Calculated properties

crystal; system; theory; remark; thermodynamic transition level ε(-1/-2) relative to the Si valence band maximum [eV]
N on Si's site with added H near the interface of nitrided SiO2 on Si(001); distance from interface 1 into the Si: 2.6 Å; DFT-HSE06; "one site in one model; one charge is only metastable; includes a wider rearrangement of the stack; this method missed its lab check"; 1.43